DFT results

intermetallic Pt₇Zn₁₂ in No. 55
functional: r2SCAN
mean atoms-in-molecules (AIM) charge on Pt: -0.89 e
mean atoms-in-molecules (AIM) charge on Zn: 0.52 e

Ba₃ThF₁₀ (barium thorium fluoride) in No. 63
functional: r2SCAN
5p orbital population per Ba atom (occupied states): 5.9
normalized first moment of the occupied Ba 5p projected density of states about the VBM: -8.53 eV
6d orbital population per Th atom (occupied states): 1.2
normalized first moment of the occupied Th 6d projected density of states about the VBM: -2.33 eV
5f orbital population per Th atom (occupied states): 0.6
normalized first moment of the occupied Th 5f projected density of states about the VBM: -1.46 eV

Yb₃AgO₆ (ytterbium silver oxide) in No. 2
functional: r2SCAN shifted to the HSE06 gap
real part of the refractive index at 589 nm with the electric field 32° off the a axis: 2.19
principal index of refraction at λ = 589 nm with vibration direction 37° from c: 2.73
refractive index at 589 nm in a direction 34° from the b axis: 3.01

Y3Co8Ni in R-3m
functional: r2SCAN + spin-orbit coupling
Ni orbital moment for magnetization along the c axis: 0.041 μ_B
μ_orb of Ni (spins ∥ a): 0.034 μ_B

intermetallic Y₂Ni₃Ru in No. 166
functional: r2SCAN
unscreened Drude plasma frequency ħω_p: 3.39 eV
unscreened plasma energy (minimum over polarisation directions): 3.30 eV
lowest plasmon excitation energy: 11.38 eV
−ε1/ε2 at 633 nm: 0.20
solar absorptance of an opaque sample: 37 %
daylight transmittance of a 10 nm film: 21 %

intermetallic CeAu₂Al₂ in No. 129
functional: r2SCAN
3p orbital population per Al atom (occupied states): 2.3
mean energy of the filled aluminum 3p states measured from the Fermi level: -3.03 eV

BaCoFeCmO₆ in No. 8
functional: r2SCAN+U
E_f: -2.27 eV atom⁻¹

Fr₂In(IO₃)₆ in No. 148
functional: r2SCAN
cell volume per atom: 18.2 A^3/atom

Sr₂AgGe₂ (strontium silver germanide) in No. 12
functional: r2SCAN
plasma energy ħω_p: 2.54 eV
root-mean-square Fermi velocity: 4.03 ×10⁵ m/s
ρ0λ product: 32.8 ×10⁻¹⁶ Ω m²
minimum plasma frequency: 1.53 eV
max. plasma freq.: 3.26 eV
product of bulk resistivity and mean free path (ρ0λ) along the optimal axis: 22.6 ×10⁻¹⁶ Ω m²

Dy2Rh3Si5 in Ibam
functional: r2SCAN
unscreened Drude plasma frequency ħω_p: 2.77 eV
unscreened plasma energy (minimum over polarisation directions): 2.43 eV
lowest plasmon excitation energy: 19.28 eV
solar absorptance of an opaque sample: 48 %
daylight transmittance of a 10 nm film: 35 %
width of the hyperbolic region: 0.00 eV

intermetallic TiTaPt₂ in No. 65
functional: r2SCAN
net magnetization: 0.00 μB per atom

AlSn₄Sb₅ (aluminum tin antimonide) in No. 160
functional: r2SCAN+rVV10
energy offset between the first and second valence bands: 0.10 eV

Sc3TaRh4 in P4/mmm
functional: r2SCAN
CIELAB lightness L*: 72
colour parameter a*: 6
colour coordinate b*: 11
C* (CIELAB color): 13

Y₃Re₂O₁₀ (yttrium rhenium oxide) in No. 12
functional: r2SCAN
VB1–VB2 splitting in the spin channel of the VBM: 0.81 eV

intermetallic Ag₂Zn₂Sn in No. 127
functional: r2SCAN
CIELAB lightness L*: 93
colour parameter a*: 0.00
colour coordinate b*: 1
C* (CIELAB color): 1

NaSrFe₂Cl₈ (sodium strontium iron chloride) in No. 12
functional: r2SCAN+U+rVV10
calculated electronic band gap: 0.00 eV